Simulation summary

We ran r²SCAN+rVV10 on a top Cu atom (originally bonded to 4 Cl) carrying 2 CO on CuCl₂(001) (1.67 nm² cell) (remark: a lower magnetic state may exist; an electron also moves, which the equation doesn't show; its electronic state is in doubt) and found that its Bader charge of the Cu atom is 0.79 e, its total Bader charge of the ligands is -0.07 e, its outward displacement of the Cu atom is 2.87 Å, its length of the Cu atom's shortest bond to the surface is 2.30 Å and its number of the Cu atom's remaining bonds to the surface is 2.
When Cu on the Ga site (Cu_Ga) in corundum-type Ga₂O₃ is calculated with DFT (r2SCAN), the Bader charge of the Cu atom (defect charge +2) is 1.54 e, the Bader charge of the Cu atom (defect charge +1) is 1.50 e, the Bader charge of the Cu atom (defect charge 0) is 1.47 e, the Bader charge of the Cu atom (defect charge -1) is 1.24 e and the Bader charge of the Cu atom (defect charge -2) is 0.71 e.